Compound  Symmetry  Case  Method  Remark  Surface energy [J/m²]
tetragonal ZrAg5(110) surface  P4/mmm  film thickness 4.1 Å  HISS  doubtful: it includes the strain energy of another functional's geometry  1.10
orthorhombic Ni2B (dinickel boride)  Pnma  (010)-oriented surface, film thickness 9.6 Å  PET-OMat-S (machine-learned potential)  -  2.33
orthorhombic La3AuAg3(010) surface  Imm2  film thickness 9.4 Å  PET-OMat-S (machine-learned potential)  -  0.79
tetragonal Li2TlAsS4(100) surface  I-42m  film thickness 6.6 Å  HSE12+SOC  doubtful: it includes the strain energy of another functional's geometry  0.23
CuBSe2  Pna21  (010) surface, 11.0 Å film  r2SCAN meta-GGA  -  0.25
tetragonal ScRu4Sn6(001) surface  I-42m  film thickness 14.6 Å  SevenNet-l3i5 (machine-learned potential)  -  1.00
monoclinic Ca2Cu2Sn(100) surface  C2/c  film thickness 14.1 Å  HISS  doubtful: it includes the strain energy of another functional's geometry  0.86
orthorhombic ordered InP0.2As0.8(100) surface  Imm2  film thickness 6.4 Å  HSE06 hybrid DFT  -  0.60
tetragonal Fe2Pd3Au(110) surface  P4/mmm  film thickness 3.9 Å  EAM (force field)  -  1.57
cubic MgV4S8(001) surface  F-43m  film thickness 4.9 Å  PBEsol+SOC  -  0.40
Mg2CdHgSe4  Cm  (010) surface, 10.7 Å film  PET-OMat-S (machine-learned potential)  -  0.32
rhombohedral SrNiSi2(11-20) surface  R3m  film thickness 9.7 Å  HSE06 hybrid DFT  doubtful: it includes the strain energy of another functional's geometry  0.90
monoclinic Na2ZnPH(100) surface  P21/m  film thickness 12.0 Å  HISS  doubtful: it includes the strain energy of another functional's geometry  0.29
triclinic LiCl2(100) surface  P-1  film thickness 14.0 Å  r2SCAN meta-GGA  -  0.15
V3Ni2  I4/mmm  (110) surface, 3.5 Å film  r2SCAN meta-GGA  -  2.75
tetragonal ScRhPtIn(100) surface  I-4m2  film thickness 8.5 Å  MACE-MPA-0 (machine-learned potential)  -  1.30
monoclinic Sm3SbO3(001) surface  C2/m  film thickness 10.5 Å  PET-OMat-S (machine-learned potential)  -  0.82
trigonal Hf2CoCuGe2(11-20) surface  P3m1  film thickness 6.1 Å  PET-OMat-S (machine-learned potential)  -  1.78
Ag2SnSTe2  Cmc21  (100) surface, 19.9 Å film  HSE06 hybrid DFT  -  0.08
orthorhombic TaIr5(010) surface  Cmmm  film thickness 11.6 Å  vdW-DF-cx  doubtful: it includes the strain energy of another functional's geometry  3.22
cubic TaGe(001) surface  P213  film thickness 10.2 Å  GGA-PBEsol  -  2.13
monoclinic K2PuCl6(110) surface  C2/m  film thickness 5.9 Å  GGA-PBEsol  -  0.03
hexagonal ZrCuAl(10-10) surface  P-62m  film thickness 22.7 Å  PET-OMat-S (machine-learned potential)  -  1.87
monoclinic InAl2N3(010) surface  Cc  film thickness 4.9 Å  GGA-PBEsol  -  2.04
trigonal SrMgAg2Zn2(10-10) surface  P-3m1  film thickness 11.7 Å  GGA-PBEsol  -  1.09
tetragonal HfTiNbPd(110) surface  P4mm  film thickness 9.2 Å  r2SCAN meta-GGA  -  2.04
orthorhombic BaInP(100) surface  Pnma  film thickness 7.6 Å  r2SCAN+SOC  doubtful: it includes the strain energy of another functional's geometry  0.77
hexagonal SrCaGe(10-10) surface  P-62m  film thickness 6.9 Å  GGA-PBEsol  -  0.74
tetragonal Rh3Pt(100) surface  I4/mmm  film thickness 7.6 Å  HSE06 hybrid DFT  doubtful: it includes the strain energy of another functional's geometry  2.58
tetragonal Sc3Ir2Cu(110) surface  P4/mmm  film thickness 4.4 Å  r2SCAN meta-GGA  -  1.53
cubic ZrCo2Al(110) surface  Fm-3m  film thickness 8.5 Å  EAM (force field)  -  1.62
tetragonal SrPd4Si4(100) surface  I4/m  film thickness 8.3 Å  optB86b-vdW  doubtful: it includes the strain energy of another functional's geometry  1.41